Calculated properties

r2SCAN+rVV10 gives a C atom (bonded to 3 F and C; one of 4 alike) of gaseous bis(hexafluoroacetylacetonato)palladium (Pd(hfac)2) (molecule in vacuo) a bonded C–F distance of 1.34 angstrom and a bonded C–C distance of 1.54 angstrom.

r2SCAN+rVV10 gives a C atom (in CF2; bonded to 2 F, and to Si and Ge of the surface) of reacted CF2 (inserted into a surface Ge-Si bond) on Si0.5Ge0.5(100)-(2×1), with one H on each dimer atom (coverage 0.82 per nm²) (remark: one random arrangement of the alloy; other products may be lower) a bonded C–F distance of 1.39 angstrom, a C–Si bond length to the surface of 1.94 angstrom, a C–Ge bond length to the surface of 2.03 angstrom and a vertical distance above the highest heavy atom of the adsorbate-free surface of 1.0 angstrom.

r2SCAN+rVV10 gives a C atom (in C4F5; bonded to 2 F and C; 2.6 Å above the adsorbate-free surface's top heavy atom) of reacted hexafluorobutadiene (split into C4F5 (on Si) and F (on Si)) on Si(100)-(2×1):H with H–Si–Si–H dimers (0.85 nm⁻² coverage) (remark: other products may be lower) a bonded C–F distance of 1.31 angstrom and a bonded C–C distance of 1.33 angstrom.

r2SCAN+rVV10 predicts that a C atom (in CF; bonded to F, and to O and Al of the surface) of reacted CF2 (split into CF (on Al and O) and F (on Al)) on clean α-Al₂O₃(0001) surface (0.73 nm⁻² coverage) (remark: other products may be lower) has a bonded C–F distance of 1.31 angstrom, a C–O bond length to the surface of 1.29 angstrom, a C–Al bond length to the surface of 2.19 angstrom and a vertical distance above the highest heavy atom of the adsorbate-free surface of 1.3 angstrom.

r2SCAN+rVV10 predicts that a C atom (in C4F5; bonded to F and 2 C) of reacted hexafluorobutadiene (split into C5H3F5 (with CH3 from the slab, with no bond to the surface) and F (on Si)) on amorphous SiO₂ with 4.1 Si-CH₃ groups/nm² (0.69 nm⁻² coverage) (remark: one small patch, and a learned potential made the glass; other products may be lower) has a bonded C–F distance of 1.30 angstrom, a shortest C–C bond length of 1.31 angstrom, a longest C–C bond length of 1.43 angstrom and a vertical distance above the highest heavy atom of the adsorbate-free surface of -0.2 angstrom.

r2SCAN+rVV10 predicts that a C atom (bonded to 2 F, and to Ni of the surface) of intact adsorbed CF2 on bare NiAl(110) (coverage 1.08 per nm²) (remark: at best metastable, as a reacted form is lower) has a bonded C–F distance of 1.32 angstrom, a C–Ni bond length to the surface of 1.79 angstrom and a vertical distance above the highest heavy atom of the adsorbate-free surface of 1.9 angstrom.